{"formula": "bare monoclinic-phase HfO2 (-111) substrate", "case": "surface Hf atom (bonded to 6 O and H; 0.9 Å below the adsorbate-free surface's top heavy atom; one of 2 alike) beside intact adsorbed trisilylamine, surface concentration Γ = 0.76 nm⁻²", "xc": "r²SCAN ΔSCF on r²SCAN+rVV10 geometries", "remark": "its lab check passed, but had no case like this; at best metastable, as a reacted form is lower; less sure for a transition metal in a compound", "Hf 4f7/2 CLS relative to the substrate component [eV]": 0.06, "initial-state Hf 4f7/2 chemical shift referenced to the substrate signal [eV]": 0.07, "core-hole screening contribution to the Hf 4f7/2 BE shift relative to the substrate signal [eV]": -0.01}